Computed values

zinc-blende InP in F-43m, interstitial Cl
functional: HSE06 hybrid DFT
d_min(Cl–P), q = +1: 2.17 Å

zincblende GaP in #216, chlorine at an interstitial site
functional: HSE06 hybrid DFT
d_min(Cl–P), q = +1: 2.17 Å
d_min(Cl–Ga), q = -1: 2.40 Å